wurtzite AlN, Ge–S complex (GeAl–SN), charge -1, spin 1/2, about Cs symmetry, nucleus: Al with 4 N at 1.86 to 1.91 Å, 4.79 Å from the atom with the most spin, mean of 3 alike
functional: PBEsol on HSE06 geometries
remark: the isotropic part lacks core polarization
²⁷Al isotropic hyperfine coupling constant: 16.9 MHz
b(²⁷Al) = (A_∥ − A_iso)/2: 0.84 MHz

α-Al2O3 [R-3c], Zn on Al's site next to a vacancy of O, charge +2, spin 1/2, about C1 symmetry, nucleus: Al with 6 O at 1.84 to 2.00 Å, 1.87 Å from the atom with the most spin
functional: r2SCAN on HSE06 geometries
remark: the isotropic part lacks core polarization
²⁷Al isotropic hyperfine coupling constant: -9.75 MHz
b(²⁷Al) = (A_∥ − A_iso)/2: -0.39 MHz